Calculated properties

When Cu2Ga3 (P-3m1) (+2.25% uniaxial strain along [0001]) is calculated with PET-OMAD-S (machine-learned potential) (remark: without LO-TO splitting), the top optical phonon is 204 cm⁻¹.